Simulation summary

WMoS4 [P-6m2] by r2SCAN (remark: doubtful: it includes the strain energy of another functional's geometry) → formation energy -1.0 eV/atom
intermetallic W6PtPd [P4/mmm] by PBEsol (remark: doubtful: it includes the strain energy of another functional's geometry) → formation energy 0.1 eV/atom
CoNiPAs [Pmm2] by r2SCAN → formation energy -0.3 eV/atom
Janus SnSSe by optB88-vdW → formation energy -0.4 eV/atom
TiSi3O8 [C2] by PBE (remark: doubtful: it includes the strain energy of another functional's geometry) → formation energy -2.8 eV/atom
ordered WSe1.25Te0.75 [P3m1] by PET-OMAD-S+D3(BJ) (machine-learned potential) → formation energy -0.4 eV/atom
TiPtSi2 (titanium platinum silicide) [Pmma] by revPBE (remark: doubtful: it includes the strain energy of another functional's geometry) → formation energy -0.6 eV/atom
ordered Ge1.5Si1.5Sb4 [Pm] by PET-OMat-S (machine-learned potential) → formation energy 0.3 eV/atom
zinc-blende GaP [F-43m] by RPBE+D3 → formation energy -0.4 eV/atom; vs experimental value: formation enthalpy -24.8 kcal/mol, or -0.538 eV/atom (sphalerite, 298 K, from cell with red phosphorus, emf)
ordered InP0.2As0.8 [Cm] by MACE-MPA-0 (machine-learned potential) → formation energy -0.2 eV/atom
6H-SiC [P63mc], started as P63mc (form 1) by revPBE+D3(BJ) (remark: doubtful: it includes the strain energy of another functional's geometry) → formation energy -0.4 eV/atom; vs experimental value: formation enthalpy -65.2 kJ/mol (6H, 298 K)
intermetallic Pd3Au3Sn2 [R-3m] by r2SCAN → formation energy -0.2 eV/atom
Au6SnSb (gold tin antimonide) [Pmm2] by PBE → formation energy 0.0 eV/atom
Hf2WC3 [I4/mmm] by PBEsol → formation energy -0.6 eV/atom
Nb5O12 (niobium oxide) [C2] by PBE → formation energy -2.5 eV/atom
intermetallic Hf2PtGa [Pmmm] by PBEsol → formation energy -0.7 eV/atom